formula & case & functional & remark & result \\
\hline
a-InZnO (In:Zn = 5:1) & O atom (bonded to 3 In and 1 Zn; 3.11 Å from the defect) at an O vacancy with one H 2.8 Å away (charge -1; as H on metal; the missing O was bonded to 3 In; the metals nearest to the vacant site are In at 1.5 Å, In at 1.9 Å, In at 2.3 Å, In at 2.8 Å and In at 3.4 Å) & HSE06 on r²SCAN geometries & such values missed their lab check; a learned potential made the glass; metals trap two of the electrons, and in HSE06 such forms are almost never as stable as charge +1 & C_Q(¹⁷O) 5.33 MHz \\
amorphous In-Ga-Zn oxide (In:Ga:Zn = 3:1:1) & O atom (bonded to 2 In and 1 Ga; 2.93 Å from the defect) at an O vacancy holding one H (charge +1; as H on metal; the missing O was bonded to 2 In and 1 Ga; nearest metals Ga at 1.8 Å, In at 2.1 Å, In at 2.6 Å, In at 3.2 Å and In at 3.7 Å) & r2SCAN & such values missed their lab check; a learned potential made the glass & C_Q(¹⁷O) 5.92 MHz; asymmetry η$_{Q}$ of the quadrupole coupling tensor 0.19 \\
amorphous In-Ga-Zn oxide (In:Ga:Zn = 1:1:4) & O atom (bonded to 1 Ga and 3 Zn; 3.11 Å from the defect) at an O vacancy (charge 0; the missing O was bonded to 2 Ga and 2 Zn; nearest metals Ga at 1.5 Å, Ga at 1.6 Å, Zn at 2.5 Å, Zn at 2.8 Å and Zn at 3.3 Å) & LAK on r²SCAN geometries & such values missed their lab check; a learned potential made the glass; includes a lasting rearrangement of the glass & C_Q(¹⁷O) -2.08 MHz \\
amorphous In-Ga oxide (In:Ga = 1:1) & O atom (bonded to 1 In and 2 Ga; 2.85 Å from the defect) at an O vacancy (charge 0; the missing O was bonded to 3 In and 1 Ga; nearest metals Ga at 1.6 Å, In at 2.1 Å, In at 2.3 Å, In at 2.6 Å and In at 3.2 Å) & HSE06 on r²SCAN geometries & such values missed their lab check; a learned potential made the glass & C_Q(¹⁷O) 4.80 MHz \\
amorphous Ga-Zn oxide (Ga:Zn = 5:1) & O atom (bonded to 2 Ga and 1 Zn at 1.82 to 2.05 Å), defect-free, quenched sample 4 & HSE06 on r²SCAN geometries & such values missed their lab check; a learned potential made the glass & C_Q(¹⁷O) 5.75 MHz \\
a-InGaO (In:Ga = 1:5) & O atom (bonded to 2 In and 1 Ga; 3.14 Å from the defect) at interstitial H (charge -1; as a hydroxyl; nearest metals Ga at 2.6 Å, Ga at 2.6 Å, Ga at 2.8 Å, Ga at 2.8 Å and In at 3.0 Å) & HSE06 on r²SCAN geometries & such values missed their lab check; a learned potential made the glass; the structure isn't a minimum in HSE06; metals trap two of the electrons, and in HSE06 such forms are almost never as stable as charge +1; includes a lasting rearrangement of the glass & C_Q(¹⁷O) 5.96 MHz \\
Ga$_{2}$O$_{3}$ in the amorphous state & O atom (bonded to 3 Ga; 3.09 Å from the defect) (the lower in coupling of 2 such) at interstitial H (charge -1; as a hydroxyl; nearest metals Ga at 2.4 Å, Ga at 2.5 Å, Ga at 2.7 Å, Ga at 2.9 Å and Ga at 3.2 Å) & HSE06 on r²SCAN geometries & such values missed their lab check; a learned potential made the glass; metals trap two of the electrons; includes a lasting rearrangement of the glass & C_Q(¹⁷O) 5.66 MHz \\
a-GaZnO (Ga:Zn = 1:2) & O atom (bonded to 1 Ga and 3 Zn at 1.88 to 2.17 Å), defect-free, quenched sample 5 & r2SCAN & such values missed their lab check; a learned potential made the glass & C_Q(¹⁷O) 1.88 MHz; asymmetry η$_{Q}$ of the quadrupole coupling tensor 0.85 \\
a-In–Ga–Zn–O with cation ratio In:Ga:Zn = 4:1:1 & O atom (bonded to 1 In, 1 Ga and 1 Zn; to 1 In, 1 Ga and 2 Zn without the defect; 3.29 Å from the defect) at an O vacancy holding one H (charge +1; as H on metal; the missing O was bonded to 3 In; nearest metals In at 2.1 Å, In at 2.3 Å, In at 2.5 Å, In at 3.1 Å and In at 3.2 Å) & HSE06 on r²SCAN geometries & such values missed their lab check; a learned potential made the glass & C_Q(¹⁷O) -3.19 MHz \\
amorphous In-Ga-Zn oxide (In:Ga:Zn = 3:2:1) & O atom (bonded to 1 In and 2 Ga; to 2 In and 2 Ga without the defect; 2.97 Å from the defect) at an O vacancy holding one H (charge -1; as H on metal; the missing O was bonded to 1 In, 1 Ga and 1 Zn; nearest metals In at 1.9 Å, Ga at 2.0 Å, Zn at 2.4 Å, In at 2.5 Å and Ga at 3.0 Å) & HSE06 on r²SCAN geometries & such values missed their lab check; a learned potential made the glass; it may ionize in a larger cell; metals trap two of the electrons, and in HSE06 such forms are almost never as stable as charge +1; includes a lasting rearrangement of the glass & C_Q(¹⁷O) 4.36 MHz \\
amorphous In-Ga-Zn oxide (In:Ga:Zn = 1:4:1) & O atom (bonded to 3 Ga; 3.63 Å from the defect) at an O vacancy holding one H (charge +1; as H on metal; the missing O was bonded to 2 Ga; nearest metals Ga at 1.8 Å, Ga at 2.4 Å, Zn at 2.7 Å, Ga at 2.9 Å and Zn at 3.0 Å) & r2SCAN & such values missed their lab check; a learned potential made the glass & C_Q(¹⁷O) 3.54 MHz; asymmetry η$_{Q}$ of the quadrupole coupling tensor 0.55 \\
a-InGaO (In:Ga = 2:1) & O atom (bonded to 3 In and 1 Ga at 1.89 to 2.49 Å), defect-free, quenched sample 7 & r2SCAN & such values missed their lab check; a learned potential made the glass & C_Q(¹⁷O) -4.19 MHz; asymmetry η$_{Q}$ of the quadrupole coupling tensor 0.21 \\
a-In–Ga–Zn–O with cation ratio In:Ga:Zn = 2:3:1 & O atom (bonded to 2 Ga and 1 Zn; 3.74 Å from the defect) at an O vacancy (charge +2; the missing O was bonded to 2 Ga and 1 Zn; nearest metals Zn at 2.2 Å, In at 2.5 Å, Ga at 2.7 Å, Ga at 3.0 Å and Zn at 3.2 Å) & r2SCAN & such values missed their lab check; a learned potential made the glass & C_Q(¹⁷O) 5.57 MHz; asymmetry η$_{Q}$ of the quadrupole coupling tensor 0.79 \\
amorphous In-Ga-Zn oxide (In:Ga:Zn = 2:1:3) & O atom (bonded to 4 In at 2.12 to 2.26 Å), defect-free, quenched sample 7 & r2SCAN & such values missed their lab check; a learned potential made the glass & C_Q(¹⁷O) 2.01 MHz; asymmetry η$_{Q}$ of the quadrupole coupling tensor 0.44 \\
In$_{2}$O$_{3}$ in the amorphous state & O atom (bonded to 3 In; 1.63 Å from the defect) at an O vacancy (charge +2; the missing O was bonded to 3 In; nearest metals In at 2.2 Å, In at 2.3 Å, In at 2.4 Å, In at 3.1 Å and In at 3.2 Å) & LAK on r²SCAN geometries & such values missed their lab check; a learned potential made the glass & C_Q(¹⁷O) 3.59 MHz \\
a-GaZnO (Ga:Zn = 2:1) & O atom (bonded to 2 Ga and 1 Zn at 1.83 to 2.00 Å), defect-free, quenched sample 5 & HSE06 on r²SCAN geometries & such values missed their lab check; a learned potential made the glass & C_Q(¹⁷O) 5.27 MHz \\
a-InGaO (In:Ga = 1:2) & O atom (bonded to 3 Ga at 1.82 to 2.06 Å), defect-free, quenched sample 6 & r2SCAN & such values missed their lab check; a learned potential made the glass; the sign means little, as η is near 1 & C_Q(¹⁷O) -4.94 MHz; asymmetry η$_{Q}$ of the quadrupole coupling tensor 0.96 \\
a-GaZnO (Ga:Zn = 1:1) & O atom (bonded to 3 Ga; 3.07 Å from the defect) at an O vacancy (charge 0; the missing O was bonded to 1 Ga and 3 Zn; nearest metals Zn at 1.6 Å, Ga at 1.6 Å, Zn at 1.8 Å, Ga at 3.0 Å and Zn at 3.0 Å) & r2SCAN & such values missed their lab check; a learned potential made the glass & C_Q(¹⁷O) 5.76 MHz; asymmetry η$_{Q}$ of the quadrupole coupling tensor 0.52 \\
amorphous In-Ga-Zn oxide (In:Ga:Zn = 3:1:2) & O atom (bonded to 2 In and 2 Zn; 2.72 Å from the defect) at interstitial H (charge -1; as a hydroxyl; nearest metals Ga at 2.3 Å, Zn at 2.5 Å, In at 2.6 Å, In at 2.8 Å and Zn at 2.8 Å) & r2SCAN & such values missed their lab check; a learned potential made the glass; it may ionize in a larger cell; metals trap two of the electrons, and in HSE06 such forms are almost never as stable as charge +1 & C_Q(¹⁷O) -2.22 MHz; asymmetry η$_{Q}$ of the quadrupole coupling tensor 0.73 \\
a-InZnO (In:Zn = 1:5) & O atom (bonded to 1 In and 3 Zn; 3.38 Å from the defect) at interstitial H (charge +1; as a hydroxyl; nearest metals Zn at 2.4 Å, Zn at 2.4 Å, Zn at 2.5 Å, In at 2.7 Å and Zn at 2.7 Å) & LAK on r²SCAN geometries & such values missed their lab check; a learned potential made the glass & C_Q(¹⁷O) -2.56 MHz \\
a-InZnO (In:Zn = 1:1) & O atom (bonded to 2 In and 2 Zn; 2.91 Å from the defect) at interstitial H (charge -1; as H on metal; nearest metals Zn at 1.7 Å, Zn at 1.7 Å, Zn at 2.1 Å, In at 3.4 Å and Zn at 3.5 Å) & r2SCAN & such values missed their lab check; a learned potential made the glass; usually not the lowest form at this charge; includes a lasting rearrangement of the glass; the sign means little, as η is near 1 & C_Q(¹⁷O) -2.48 MHz; asymmetry η$_{Q}$ of the quadrupole coupling tensor 0.94 \\
a-In–Ga–Zn–O with cation ratio In:Ga:Zn = 1:3:2 & O atom (bonded to 1 In and 2 Ga at 1.87 to 2.09 Å), defect-free, quenched sample 8 & r2SCAN & such values missed their lab check; a learned potential made the glass & C_Q(¹⁷O) 5.78 MHz; asymmetry η$_{Q}$ of the quadrupole coupling tensor 0.14 \\
a-In–Ga–Zn–O with cation ratio In:Ga:Zn = 5:1:3 & O atom (bonded to 2 In and 2 Zn; 3.01 Å from the defect) at an O vacancy (charge +2; the missing O was bonded to 1 In and 3 Zn; nearest metals Zn at 2.2 Å, In at 2.2 Å, Zn at 2.3 Å, Zn at 2.3 Å and In at 2.8 Å) & LAK on r²SCAN geometries & such values missed their lab check; a learned potential made the glass & C_Q(¹⁷O) -1.91 MHz \\
a-In–Ga–Zn–O with cation ratio In:Ga:Zn = 1:1:2 & O atom (bonded to 1 Ga and 2 Zn; 2.91 Å from the defect) at two interstitial H from a split H2 (charge 0; as one H on metal and a hydroxyl; the metals nearest to either H are Zn at 1.6 Å, Zn at 2.5 Å, In at 2.6 Å, In at 2.6 Å and In at 2.8 Å) & r2SCAN & such values missed their lab check; a learned potential made the glass & C_Q(¹⁷O) 5.47 MHz; asymmetry η$_{Q}$ of the quadrupole coupling tensor 0.55 \\